Calculated properties

| Compound | Symmetry | Theory | Result |
|---|---|---|---|
| monoclinic CaPtH₃ | C2/c | DFT (r2SCAN) | electron mass (at 7° from a) 1.0 m_e; electron mass (across that direction) 0.35 m_e |
| tetragonal (NH₄)₂CuCl₄·2H₂O | P4₂/mnm | r2SCAN+rVV10 | computed band gap 1.37 eV |
| rhombohedral AuSn₄As₃ | R3m | r2SCAN+rVV10 | volume 30.2 Å³/atom |
| monoclinic SrAu₆Zn₃ | P2₁/c | DFT (r2SCAN) | resistivity times mean free path along worst axis 21.1 ×10⁻¹⁶ Ω m² |
| Tl2Cu2PuSe4 | C2/m | r2SCAN+rVV10 | plasma frequency 0.67 eV; rms Fermi velocity 1.04 ×10⁵ m/s; resistivity times mean free path 164 ×10⁻¹⁶ Ω m²; lowest plasma frequency 0.06 eV; highest plasma frequency 1.06 eV; resistivity times mean free path along best axis 75.1 ×10⁻¹⁶ Ω m² |
| trigonal PdPt₃Cu₂ | P3̄m1 | DFT (r2SCAN) | magnetisation 0.074 T; spin polarisation at Fermi level -23 % |
| monoclinic ScHf₃C₄ | P2/c | DFT (r2SCAN) | nearest neighbours (Hf–C) 2.29 Å; nearest neighbours (Sc–C) 2.34 Å |
| tetragonal RhIrPt | I4mm | DFT (r2SCAN) | states at the Fermi level 1.33 per eV per atom |
| monoclinic Co₃S₄ | C2/m | DFT (r2SCAN) | nearest neighbours (Co–S) 2.23 Å |
| rhombohedral Ta₁₂V | R3̄m | DFT (r2SCAN) | mean Bader charge (Ta) -0.02 e; mean Bader charge (V) 0.20 e |
| Tl2BeSnS4 | I-4 | r2SCAN+rVV10 shifted to the HSE06 gap | refractive index at long wavelengths 2.63; electronic permittivity 6.93; refractive index at 589 nm 2.86; birefringence at long wavelengths 0.246; birefringence at 589 nm 0.303; onset of direct absorption at 1 per μm 3.07 eV |
| orthorhombic Y₃Pd₃Cu | Imm2 | DFT (r2SCAN) | field gradient Vzz (Cu) 5.90 ×10²¹ V/m²; field gradient's asymmetry (Cu) 0.33; quadrupole coupling size (Cu) 31.4 MHz; highest NQR line (Cu) 16.0 MHz |
| orthorhombic Ge₂S₃ | Pnma | r2SCAN+rVV10 | elastic constant (C11) 34.4 GPa; elastic constant (C12) 25.8 GPa; elastic constant (C13) 17.4 GPa; elastic constant (C22) 123 GPa; elastic constant (C23) 19.5 GPa; elastic constant (C33) 30.1 GPa |
| monoclinic Cs₂Li₃Br₅ | C2/m | r2SCAN+rVV10 | bulk over shear modulus 1.97; longitudinal sound speed 2.85 km/s; transverse sound speed 1.57 km/s; mean sound speed 1.75 km/s; Debye temperature 167 K; minimum lattice thermal conductivity 0.34 W/(m K) |
| monoclinic K₂Sc₂NpSe₆ | C2/m | r2SCAN+rVV10 | net magnetic moment 0.00 μB/atom |
| trigonal Ta₃Cr₈Ga | P3m1 | DFT (r2SCAN) | reflectance (450 nm) 62 %; reflectance (550 nm) 61 %; reflectance (633 nm) 59 %; reflectance (650 nm) 59 % |